First-principles data

Co<sub>2</sub>Ir<sub>4</sub>GaAl [P4/mmm, no. 123]
functional: MACE-MPA-0 (machine-learned potential)
incompressibility: 259 GPa

MnGa2Al6 [P-62m]
functional: HSE
incompressibility: 93 GPa

AlAu<sub>7</sub> [P2/m, no. 10]
functional: SevenNet-0 (machine-learned potential)
incompressibility: 131 GPa

CaLiSeF [P4/nmm], on the lattice of SrLiSeF
functional: PET-MAD-S 1.6 (machine-learned potential)
incompressibility: 34 GPa

Xe [Fm-3m, no. 225]
functional: r2SCAN+D3(BJ)
incompressibility: 3 GPa
experimental value: Xe (solid, Fm-3m): bulk modulus = 3.65 GPa (0 K, from data up to 2 GPa, piston displacement)

CsAgGeF<sub>6</sub> [P312, no. 149]
functional: GGA-PBEsol
incompressibility: 25 GPa

Ta<sub>2</sub>CrCu [P4/mmm, no. 123]
functional: r²SCAN
incompressibility: 213 GPa

Zr<sub>2</sub>BAs [Cmcm, no. 63]
functional: r²SCAN
incompressibility: 127 GPa

WFe<sub>2</sub>Ni [P4/mmm, no. 123]
functional: GGA-PBEsol
incompressibility: 238 GPa

TiAg2Al [Fm-3m], on the lattice of TiCu2Al
functional: HISS
incompressibility: 302 GPa

AlSb [Pa-3, no. 205]
functional: r²SCAN
incompressibility: 55 GPa
experimental value: AlSb (zincblende, F-43m): bulk modulus = 58 GPa

MnCoB<sub>2</sub> [Pmc2<sub>1</sub>, no. 26], under an applied pressure of 6 GPa
functional: MACE-MPA-0 (machine-learned potential)
incompressibility: 260 GPa